Calculated properties

Compound & Space group & System & Functional & Remark & Result \\
\hline
Ca8Mn8GeSi7O32 & Cm & - & HSE06 hybrid DFT & - & largest local moment 4.27 μB; saturation magnetisation μ_0M_s 0.00 T; energy change from FM to the most stable non-FM ordering -8 meV per magnetic atom \\
Pd2In2Ga & No. 164 & - & r2SCAN meta-GGA & - & net magnetization 0.0 Bohr magnetons per atom \\
AgCuZnSnSe4 & I-4 & (102) surface & r2SCAN meta-GGA & on the second side of (102), next to Se and Sn & DFT-r2SCAN reaction barrier for H2 dissociation starting from the free molecule and clean surface 0.507 eV; energy of the H2 dissociation transition state with the r2SCAN functional 0.51 eV; E_FS(H2 dissociation, adjacent fragments, r²SCAN) -0.06 eV \\
orthorhombic dicalcium silicide & No. 62 & - & r²SCAN+rVV10 & - & atomic volume 27 Å3/atom \\